Calculated properties

We ran r2SCAN+rVV10 on CuBi₂RbBr₈ (P-1, No. 2) and found that its ⟨q_Bader⟩(Rb) is 0.84 e, its ⟨q_Bader⟩(Bi) is 1.51 e, its ⟨q_Bader⟩(Cu) is 0.49 e and its ⟨q_Bader⟩(Br) is -0.54 e. When Y₃CaSe₄ (Cmmm, No. 65) is calculated with r2SCAN, the ⟨q_Bader⟩(Ca) is 1.41 e, the ⟨q_Bader⟩(Y) is 1.71 e and the ⟨q_Bader⟩(Se) is -1.64 e. When Pt₉RhTi₂ (P4/mmm, No. 123) is calculated with r2SCAN, the ⟨q_Bader⟩(Ti) is 1.69 e, the ⟨q_Bader⟩(Rh) is 0.21 e and the ⟨q_Bader⟩(Pt) is -0.40 e. When Ta2Mo (I4/mmm) is calculated with r2SCAN, the ⟨q_Bader⟩(Ta) is 0.30 e and the ⟨q_Bader⟩(Mo) is -0.61 e. When SnBa₂Se₃F₂ (Pnma, No. 62) is calculated with r2SCAN+rVV10, the ⟨q_Bader⟩(Ba) is 1.60 e, the ⟨q_Bader⟩(Sn) is 1.29 e, the ⟨q_Bader⟩(Se) is -0.92 e and the ⟨q_Bader⟩(F) is -0.86 e. When RhCrCa₂O₆ (P2₁/c, No. 14) is calculated with r2SCAN+U, the ⟨q_Bader⟩(Ca) is 1.60 e, the ⟨q_Bader⟩(Cr) is 1.99 e, the ⟨q_Bader⟩(Rh) is 1.69 e and the ⟨q_Bader⟩(O) is -1.15 e. We ran r2SCAN+U+rVV10 on FrKMnCl4 (P21/m) and found that its ⟨q_Bader⟩(Fr) is 0.89 e, its ⟨q_Bader⟩(K) is 0.87 e, its ⟨q_Bader⟩(Mn) is 1.36 e and its ⟨q_Bader⟩(Cl) is -0.78 e. When Pd8Ge2Te (C2/m) is calculated with r2SCAN, the ⟨q_Bader⟩(Pd) is -0.17 e, the ⟨q_Bader⟩(Ge) is 0.53 e and the ⟨q_Bader⟩(Te) is 0.27 e.